α-cristobalite SiO2(101) with 4.9 Si-CH3 per nm², band of the antisymmetric C-H stretch of CH3 bonded to Si (16 modes per cell), cell area 1.6 nm²; r²SCAN+rVV10 (remark: such values missed their lab check in r2SCAN+rVV10); lowest harmonic normal-mode frequency within the band 3106 cm⁻¹; harmonic wavenumber of the highest mode in the band 3129 cm⁻¹
(001)-oriented silicon (2×1 surface, bare apart from the active site), band of the bend of GeH bonded to Ge and two Si (2 modes per cell) at the reacting site before the step Cl* + H* → HCl(g) (at the two atoms of one dimer (Ge-Cl and Ge-H)), cell area 2.4 nm²; r²SCAN+rVV10; lowest harmonic normal-mode frequency within the band 534 cm⁻¹; harmonic wavenumber of the highest mode in the band 569 cm⁻¹